Simulation summary

AlSb in F-43m
functional: r²SCAN with spin-orbit coupling
r2SCAN+SOC band gap: 1.28 eV

α-Ta2C in P-3m1
functional: r²SCAN with spin-orbit coupling
r2SCAN+SOC band gap: 0.00 eV

Ga4Sb3As in I-42m
functional: r²SCAN with spin-orbit coupling
r2SCAN+SOC band gap: 0.33 eV